Y3ZrIr2Rh2 (space group P4mm), 2 + 2 superlattice by DFT-r2SCAN => ρ 10.11 g/cm^3, average nearest-neighbor distance 2.888 angstrom, length of lattice vector a 3.348 angstrom, c-axis lattice parameter 13.89 angstrom, mean separation ⟨d⟩ between rhodium and its 8 closest neighbors 2.939 angstrom, mean separation ⟨d⟩ between iridium and its 8 closest neighbors 2.938 angstrom
ordered Sr0.5Ca0.5MgCu2 (space group P4/mmm, no. 123), superlattice with a 2 + 2 repeat by DFT-r2SCAN => ρ 4.528 g/cm^3, average nearest-neighbor distance 2.729 angstrom, mean separation ⟨d⟩ between calcium and its 14 closest neighbors 3.235 angstrom, mean separation ⟨d⟩ between strontium and its 14 closest neighbors 3.341 angstrom
La2Pt2CuAuZn4 (space group P21/m), 2 + 2 superlattice by DFT-r2SCAN => ρ 10.18 g/cm^3, average nearest-neighbor distance 2.663 angstrom, length of lattice vector a 8.380 angstrom, b-axis length 4.136 angstrom, c-axis lattice parameter 11.20 angstrom, lattice angle β of the conventional cell 90.63 °
AgScS2 (space group I-42d, no. 122) by DFT-HSE06 => ρ 3.679 g/cm^3, average nearest-neighbor distance 2.483 angstrom, length of lattice vector a 5.800 angstrom, c-axis lattice parameter 11.64 angstrom, mean separation ⟨d⟩ between silver and its 4 closest neighbors 2.584 angstrom
Sc2CoNiZn2 (space group Pmma), 1 + 1 superlattice by DFT-r2SCAN => ρ 6.347 g/cm^3, average nearest-neighbor distance 2.599 angstrom, length of lattice vector a 5.129 angstrom, b-axis length 5.014 angstrom, c-axis lattice parameter 6.883 angstrom, mean separation ⟨d⟩ between cobalt and its 12 closest neighbors 2.704 angstrom
TiNbMoCu (space group Pmmm, no. 47), superlattice with a 2 + 2 repeat by DFT-r2SCAN => ρ 8.039 g/cm^3, average nearest-neighbor distance 2.710 angstrom, length of lattice vector a 3.234 angstrom, b-axis length 5.966 angstrom, c-axis lattice parameter 12.86 angstrom, mean separation ⟨d⟩ between titanium and its 14 closest neighbors 2.887 angstrom
monoclinic Ba2BiSbO6, superlattice with a 1 + 1 repeat by DFT-HSE06 => ρ 7.453 g/cm^3, average nearest-neighbor distance 2.175 angstrom, length of lattice vector a 10.44 angstrom, b-axis length 6.031 angstrom, c-axis lattice parameter 6.080 angstrom, lattice angle β of the conventional cell 125.3 °
ordered Al0.25In0.25Ga0.5As (space group Pc, no. 7), superlattice with a 2 + 2 repeat by DFT-HSE06 => ρ 4.991 g/cm^3, average nearest-neighbor distance 2.471 angstrom, length of lattice vector a 7.083 angstrom, b-axis length 8.179 angstrom, c-axis lattice parameter 7.073 angstrom, lattice angle β of the conventional cell 109.4 °
V3Mo3Si2 (space group R32, no. 155), superlattice with a 1 + 1 repeat by DFT-r2SCAN => ρ 7.576 g/cm^3, average nearest-neighbor distance 2.449 angstrom, length of lattice vector a 6.754 angstrom, c-axis lattice parameter 8.270 angstrom, mean separation ⟨d⟩ between molybdenum and its 14 closest neighbors 2.778 angstrom, mean separation ⟨d⟩ between vanadium and its 14 closest neighbors 2.772 angstrom
Mn6CoNi (space group P-6m2, no. 187), superlattice with a 1 + 1 repeat by DFT-PBEsol => ρ 9.077 g/cm^3, average nearest-neighbor distance 2.403 angstrom, length of lattice vector a 2.446 angstrom, c-axis lattice parameter 15.79 angstrom, mean separation ⟨d⟩ between cobalt and its 12 closest neighbors 2.423 angstrom, mean separation ⟨d⟩ between nickel and its 12 closest neighbors 2.455 angstrom
SrPtSnSiGe (space group P4mm, no. 99), superlattice with a 1 + 1 repeat by DFT-r2SCAN => ρ 7.706 g/cm^3, average nearest-neighbor distance 2.680 angstrom, length of lattice vector a 4.532 angstrom, c-axis lattice parameter 10.53 angstrom, mean separation ⟨d⟩ between tin and its 4 closest neighbors 2.787 angstrom, mean separation ⟨d⟩ between silicon and its 4 closest neighbors 2.560 angstrom
Cs2MoI3Br3 (space group P3m1, no. 156), superlattice with a 1 + 1 repeat by DFT-r2SCAN => ρ 4.544 g/cm^3, average nearest-neighbor distance 2.932 angstrom, length of lattice vector a 7.927 angstrom, c-axis lattice parameter 6.596 angstrom, average distance from Br to the nearest atom 2.562 angstrom, average distance from I to the nearest atom 2.775 angstrom